r²SCAN+D4 gives the (010) surface of Ba2HgO2Br2 in C2/m, no. 12 (6.4 Å film) a calculated band gap of 3.59 eV. HSE06 predicts that the (001) surface of Ti4Mo in P21/m (8.0 Å film) has a calculated band gap of 0.00 eV. HSE06 gives the (11-20) surface of Pb3CdSnS5 in R3m, no. 160 (6.1 Å film) a calculated band gap of 0.68 eV. LDA predicts that SnSi6Ge5 in P1, no. 1 has a calculated band gap of 0.28 eV. HSE06 predicts that the (010) surface of Au4Al in Cmmm, no. 65 (9.7 Å film) has a calculated band gap of 0.00 eV. Measurements on bulk Au4Al (P213) find a band gap of 0 eV (a metal, no gap). HSE06 gives the (11-20) surface of ordered ScP0.5As0.5 in R-3m, no. 166 (9.4 Å film) a calculated band gap of 0.00 eV. SCAN0 predicts that AgIn2Se3I in P1, no. 1 has a calculated band gap of 2.16 eV. GGA-PBEsol gives CsRb2Ag3P2 in R-3m a calculated band gap of 1.27 eV.